DFT results

compound, space group, theory, result
Mn₃ReSi₄Sr₄, I4̄2m, PET-OMat-S (machine-learned potential), shear modulus (Hill average) 30.10 GPa; Young's modulus (Hill average) 74.48 GPa; highest zone-centre vibration of the computed cell 369.3 cm⁻¹; Poisson's ratio (Hill average) 0.237; longitudinal speed of sound in a polycrystal 4.301 km/s; transverse speed of sound in a polycrystal 2.525 km/s
Co₅MnTa₄V₂, Amm2, SevenNet-0 (machine-learned potential), shear modulus (Hill average) 46.55 GPa; Young's modulus (Hill average) 129.7 GPa; highest zone-centre vibration of the computed cell 267.9 cm⁻¹; energy of mixing from Ta2VMn3 and Ta2VCo3 in the P63/mmc structure 9.673 meV/atom; Poisson's ratio (Hill average) 0.393; longitudinal speed of sound in a polycrystal 4.664 km/s
In₃N₇Sc₄, R3, GGA-PBEsol, shear modulus (Hill average) 118.8 GPa; Young's modulus (Hill average) 296.8 GPa; elastic constant C11 368.5 GPa; elastic constant C12 120.0 GPa
CoNi₃, R3̄m, MACE-MPA-0 (machine-learned potential), shear modulus (Hill average) 101.5 GPa; Young's modulus (Hill average) 263.0 GPa; elastic constant C11 374.1 GPa; elastic constant C12 147.3 GPa; elastic constant C13 121.2 GPa; elastic constant C33 397.6 GPa